Calculated properties

[G0W0 with the Bethe-Salpeter equation (from r²SCAN)] K2HfF6 (No. 225): theoretical E_g^opt (G0W0+BSE) = 9.53 eV, lowest direct exciton energy (G0W0+BSE) = 9.53 eV, theoretical binding energy of the exciton associated with the optical gap = 2.18 eV
[G0W0 with the Bethe-Salpeter equation (from r²SCAN)] RbHfF5 (No. 64): theoretical E_g^opt (G0W0+BSE) = 8.79 eV, lowest direct exciton energy (G0W0+BSE) = 8.80 eV, theoretical binding energy of the exciton associated with the optical gap = 2.67 eV
[G0W0 with the Bethe-Salpeter equation (from r²SCAN)] Te2SeO7 (No. 31) (remark: estimated for the indirect exciton, with the direct one at 4.64 eV): theoretical E_g^opt (G0W0+BSE) = 4.54 eV
[G0W0 with the Bethe-Salpeter equation (from r²SCAN)] Ti3SnO8 (No. 71): theoretical E_g^opt (G0W0+BSE) = 3.19 eV, lowest direct exciton energy (G0W0+BSE) = 3.19 eV, theoretical binding energy of the exciton associated with the optical gap = 0.27 eV